formula	symmetry	system	method	result
Ta	Im-3m	+2.4% uniaxial strain along [111], other dimensions held	r²SCAN	ρλ perpendicular to the c-axis 4.479 10⁻¹⁶ Ω m²; c-axis resistivity–mean free path product 4.409 10⁻¹⁶ Ω m²; energy relative to the unstrained structure 8.736 meV per atom; uniaxial tensile stress (negative in compression) 6.792 GPa
Cu2AsTe	P-6m2	-	GGA-PBEsol	ρλ perpendicular to the c-axis 9.162 10⁻¹⁶ Ω m²; c-axis resistivity–mean free path product 6.825 10⁻¹⁶ Ω m²